HSE06 predicts that MgSn4Se5 [C2/m, No. 12] (in the MgPb4Se5 lattice) has a theoretical smallest valence-to-conduction band gap at the same k-point of 0.706 eV.

HSE06 gives SrBi2S6 [P-31m, No. 162] (ε_[1-100] = -1%, uniaxial) a theoretical smallest valence-to-conduction band gap at the same k-point of 0.872 eV, a total energy per atom referenced to zero strain of 0.307 meV atom⁻¹ and a longitudinal stress in uniaxial tension (+) or compression (−) of -0.352 GPa.

revPBE0 gives InAl6P6As [R3m, No. 160] a theoretical smallest valence-to-conduction band gap at the same k-point of 3.582 eV, a G_VRH of 47.37 GPa, a VRH Young's modulus of 119.5 GPa, a single-crystal elastic constant C11 of 154.8 GPa, a single-crystal elastic constant C12 of 51.93 GPa and a single-crystal elastic constant C13 of 42.74 GPa.

TASK predicts that RbInS2 [I4/mcm, No. 140] has a theoretical smallest valence-to-conduction band gap at the same k-point of 3.726 eV.

r2SCANh predicts that LiTaIrAl [F-43m, No. 216] has a theoretical smallest valence-to-conduction band gap at the same k-point of 2.108 eV.

HISS gives AcAgOSe [P4/nmm, No. 129] (under biaxial strain of +1% in the (110) plane) a theoretical smallest valence-to-conduction band gap at the same k-point of 2.360 eV.

HSE06 predicts that In2Ga2BAs5 [I-4m2] (+3% uniaxial strain along [110]) has a theoretical smallest valence-to-conduction band gap at the same k-point of 0.444 eV.

r2SCANh gives SiGe [P-6m2] a theoretical smallest valence-to-conduction band gap at the same k-point of 1.278 eV.

LC-ωPBE predicts that K3VO4 [I-42m, No. 121] (under biaxial strain of -1% in the (001) plane) has a theoretical smallest valence-to-conduction band gap at the same k-point of 10.69 eV.

DD-r2SCANH gives RbAgBr2 [P4/nmm, No. 129] a theoretical smallest valence-to-conduction band gap at the same k-point of 4.999 eV.

HSEsol predicts that In2GaAs3 [Cmc21] has a theoretical smallest valence-to-conduction band gap at the same k-point of 0.473 eV.

HSE06 predicts that Rb2GaScO4 [P2/m, No. 10] has a theoretical smallest valence-to-conduction band gap at the same k-point of 4.710 eV, a G_VRH of 57.40 GPa, a VRH Young's modulus of 146.7 GPa, a ν (Hill average) of 0.278, a polycrystalline longitudinal elastic wave velocity vl of 5.974 km/s and a transverse acoustic velocity vT in polycrystalline form of 3.313 km/s.